Calculated properties

compound  space group  method  result
LaTiRh₂Al  I4̄m2, tetragonal  r²SCAN  number of electrons in occupied 4d states per Rh atom 8.4; E_F-referenced center of mass of the occupied Rh 4d partial DOS -3.02 eV; number of electrons in occupied 3p states per Al atom 2.1; E_F-referenced center of mass of the occupied Al 3p partial DOS -3.13 eV
MnCoAs  Pnma, orthorhombic  r²SCAN  number of electrons in occupied 4p states per As atom 4.0; E_F-referenced center of mass of the occupied As 4p partial DOS -5.04 eV
Y₈SbTe₄Se₃  R3̄m, rhombohedral  r2SCAN+rVV10  number of electrons in occupied 4d states per Y atom 2.2; number of electrons in occupied 5s states per Sb atom 1.4; E_F-referenced center of mass of the occupied Sb 5s partial DOS -10.28 eV; number of electrons in occupied 5p states per Sb atom 3.8; E_F-referenced center of mass of the occupied Sb 5p partial DOS -3.27 eV; number of electrons in occupied 5s states per Te atom 1.6
Ta₄Rh₃  P6/mmm, hexagonal  r²SCAN  number of electrons in occupied 5d states per Ta atom 3.9; E_F-referenced center of mass of the occupied Ta 5d partial DOS -2.34 eV; number of electrons in occupied 4d states per Rh atom 8.2; E_F-referenced center of mass of the occupied Rh 4d partial DOS -3.18 eV
Ba₂Ca₅  R3̄m, rhombohedral  r²SCAN  number of electrons in occupied 5p states per Ba atom 6.0; E_F-referenced center of mass of the occupied Ba 5p partial DOS -14.37 eV
Ni₆Ir₂Si  C2/m, monoclinic  r²SCAN  number of electrons in occupied 3d states per Ni atom 8.8; E_F-referenced center of mass of the occupied Ni 3d partial DOS -2.17 eV; number of electrons in occupied 5d states per Ir atom 8.1; E_F-referenced center of mass of the occupied Ir 5d partial DOS -3.61 eV; number of electrons in occupied 3p states per Si atom 2.9; E_F-referenced center of mass of the occupied Si 3p partial DOS -5.43 eV
Ba₂Au₂SbAs  P6̄m2, hexagonal  r2SCAN+rVV10  number of electrons in occupied 5p states per Sb atom 4.4; E_F-referenced center of mass of the occupied Sb 5p partial DOS -2.83 eV; number of electrons in occupied 4s states per As atom 1.8; E_F-referenced center of mass of the occupied As 4s partial DOS -11.14 eV; number of electrons in occupied 4p states per As atom 4.4; E_F-referenced center of mass of the occupied As 4p partial DOS -2.96 eV
TiNiIrPt  Pmmm, orthorhombic  r²SCAN  number of electrons in occupied 3d states per Ti atom 2.8; E_F-referenced center of mass of the occupied Ti 3d partial DOS -3.02 eV; number of electrons in occupied 3d states per Ni atom 8.8; E_F-referenced center of mass of the occupied Ni 3d partial DOS -2.10 eV; number of electrons in occupied 5d states per Ir atom 8.0; E_F-referenced center of mass of the occupied Ir 5d partial DOS -3.25 eV
VW2Mo  Immm  r²SCAN  number of electrons in occupied 3d states per V atom 3.8; E_F-referenced center of mass of the occupied V 3d partial DOS -1.82 eV; number of electrons in occupied 5d states per W atom 5.0; E_F-referenced center of mass of the occupied W 5d partial DOS -2.77 eV; number of electrons in occupied 4d states per Mo atom 5.3; E_F-referenced center of mass of the occupied Mo 4d partial DOS -2.57 eV
Y₃Rh₂IrIn₃  P6̄2m, hexagonal  r²SCAN  number of electrons in occupied 4d states per Y atom 2.0; E_F-referenced center of mass of the occupied Y 4d partial DOS -2.37 eV; number of electrons in occupied 4d states per Rh atom 8.5; E_F-referenced center of mass of the occupied Rh 4d partial DOS -2.20 eV; number of electrons in occupied 5d states per Ir atom 8.1; E_F-referenced center of mass of the occupied Ir 5d partial DOS -2.37 eV
Sc₈PSe₃S₃  R3̄m, rhombohedral  r²SCAN  number of electrons in occupied 3p states per S atom 4.7; E_F-referenced center of mass of the occupied S 3p partial DOS -5.71 eV
Ag5Sb  Amm2  r²SCAN  number of electrons in occupied 4d states per Ag atom 9.9; E_F-referenced center of mass of the occupied Ag 4d partial DOS -4.81 eV; number of electrons in occupied 5s states per Sb atom 1.8; E_F-referenced center of mass of the occupied Sb 5s partial DOS -9.35 eV; number of electrons in occupied 5p states per Sb atom 3.7; E_F-referenced center of mass of the occupied Sb 5p partial DOS -3.68 eV
C₉H₉N₃O₂S₂  P1̄, triclinic  r2SCAN+rVV10  number of electrons in occupied 2p states per C atom 2.8; centre of gravity of the occupied C 2p states with respect to the top of the valence band -4.73 eV; number of electrons in occupied 1s states per H atom 0.6; centre of gravity of the occupied H 1s states with respect to the top of the valence band -5.58 eV; number of electrons in occupied 2p states per O atom 4.8; centre of gravity of the occupied O 2p states with respect to the top of the valence band -3.39 eV
CuTiS3  Pnma  r²SCAN  number of electrons in occupied 3d states per Cu atom 9.5; E_F-referenced center of mass of the occupied Cu 3d partial DOS -2.75 eV; number of electrons in occupied 3d states per Ti atom 2.7; E_F-referenced center of mass of the occupied Ti 3d partial DOS -2.73 eV; number of electrons in occupied 3p states per S atom 4.6; E_F-referenced center of mass of the occupied S 3p partial DOS -2.81 eV
Sc₅P₂  P1̄, triclinic  r²SCAN  number of electrons in occupied 3d states per Sc atom 1.9; E_F-referenced center of mass of the occupied Sc 3d partial DOS -1.51 eV; number of electrons in occupied 3p states per P atom 4.1; E_F-referenced center of mass of the occupied P 3p partial DOS -3.78 eV
Ni₁₄CuIn  Amm2, orthorhombic  r²SCAN  number of electrons in occupied 5p states per In atom 2.7; E_F-referenced center of mass of the occupied In 5p partial DOS -4.45 eV